[PBEsol on HSE06 geometries] hexagonal GaN, Co atom occupying a Ga lattice site, charge -1, spin 3/2, about C3v symmetry, nucleus: Ga with 4 N at 1.92 to 1.96 Å, 3.16 Å from the atom with the most spin, mean of 3 alike: quadrupole coupling eQVzz/h of ⁶⁹Ga = -10.1 MHz, net spin on the atom (in its Voronoi cell) = 0.006 electrons
[r2SCAN on HSE06 geometries] indium gallium zinc oxide (InGaZnO4) (P2/m), Os atom occupying a Ga lattice site, Ga and Zn ordered in rows, charge +3, spin 1, about Cs symmetry, nucleus: Ga with 4 O at 1.83 to 1.93 Å, 3.28 Å from the atom with the most spin: quadrupole coupling eQVzz/h of ⁶⁹Ga = 17.3 MHz, net spin on the atom (in its Voronoi cell) = 0.006 electrons
[DD-PBE0 on HSE06 geometries] beta-Ga2O3, pair made of a Si atom occupying a Ga lattice site and a Ga-site vacancy, charge -1, spin 1/2, on the Ga site with 4 O at a mean 1.84 Å and the Ga site with 4 O at a mean 1.84 Å, about Cs symmetry, nucleus: Ga with 6 O at 1.91 to 2.12 Å, 2.01 Å from the atom with the most spin (remark: this charge is never the stable one): quadrupole coupling eQVzz/h of ⁶⁹Ga = 11.4 MHz, net spin on the atom (in its Voronoi cell) = -0.007 electrons